Calculated properties

We ran HSE03 on WCoNi2 (space group I4/mmm) (remark: doubtful: the cells may be in different spin or electronic states, so their differences needn't come from the stated change) and found that its DOS near EF (about ±0.2 eV) is 0.505 states/eV per atom.

When a neutral zinc-on-strontium antisite defect (Zn_Sr) in SrZnOTe (space group P63mc) (32-atom cell) is calculated with DFT-HSE06, the theoretical maximum gap around the Fermi energy is 2.371 eV and the theoretical highest occupied to lowest unoccupied eigenvalue gap is 2.371 eV.

When a lanthanum-on-strontium substitution (La_Sr) in SrCaGe (space group P31m) (1 in 9) is calculated with DFT-r2SCAN, the theoretical highest occupied to lowest unoccupied eigenvalue gap is 0.000 eV.

We ran DFT-HSE06 on a copper-on-iron substitution (Cu_Fe) (next to 1 B, 4 Fe, 1 Nb and 4 Ta) in ordered Ta0.5Nb0.5FeB (space group Amm2) (1 in 10) and found that its energy of substitution is 0.5 eV.

When a (1 1 0) slab of CaAg2TeSe4 (space group Imma) (14.1 Å film) is calculated with SG4 (remark: doubtful: it includes the strain energy of another functional's geometry), the surface energy is 0.3 J/m2.

We ran DFT-PBEsol on RbHI2 (space group I4/mcm) (remark: doubtful) and found that its electron effective mass m* is 0.29 m_0.

We ran AM05 on Ba6Au3As2P (space group Immm) (remark: doubtful: it includes the strain energy of another functional's geometry) and found that its excess enthalpy over a mechanical mixture of Fm-3m Ba2AuP and Fm-3m Ba2AuAs is -0.393 meV per atom.

When a silicon-on-phosphorus substitution (Si_P) (site 1 of 4) in ordered AlP0.625Sb0.375 (space group Amm2) (1 in 20) is calculated with DFT-PBEsol, the energy of substitution is 1.8 eV.

We ran r²SCAN+rVV10 on a chromium-on-aluminum substitution (Cr_Al) in D019 trititanium aluminide (1 in 6) (remark: doubtful: the moment doesn't fit the electron count, so bands are partly filled on this k-mesh) and found that its net magnetic moment of the simulation cell (spin only) is 2.039 μB and its max. atomic spin moment ms is 3.230 μB.

When a neutral Mg vacancy (next to 3 S and 1 Se) in Mg2Zn3S4Se (space group Cm) (30-atom cell) is calculated with SOGGA11, the max. atomic spin moment ms is 0.001 μB.

We ran DFT-r2SCAN on a (11-20) slab of Zr2Ti2C3N (space group R-3m) (6.3 Å film) and found that its surface energy is 3.0 J/m2.

We ran DFT-PBEsol on the (110) surface of FeNiZn2 (space group P4/mmm) (5.5 Å film) and found that its work function φ is 4.5 eV.

When a neutral Ti vacancy (site 2 of 2) in Ti6CuAl (space group P-6m2) (24-atom cell, from the pure elements) is calculated with DFT-HSE06 (remark: doubtful: it includes the strain energy of another functional's geometry), the E_form is 1.8 eV.

When a nickel-on-cobalt substitution (Ni_Co) in CoCuF6 (space group R-3) (1 in 4) is calculated with DFT-r2SCAN (remark: doubtful: the cells may differ in a second way, such as a distortion that only some of them made, so their differences needn't come from the stated change), the DOS near EF (about ±0.4 eV) is 0.201 states/eV per atom and the spin polarisation of the electronic states near the Fermi level is -24.65 %.

When a (11-20) slab of LiGeBiTe3 (space group P3m1) (6.4 Å film) is calculated with DFT-HSE06, the ionisation energy is 5.1 eV.

When a sheet of Sb2SSeTe (space group Cm) (2 layers) is calculated with SCAN+rVV10 (remark: doubtful), the ionisation energy is 5.5 eV.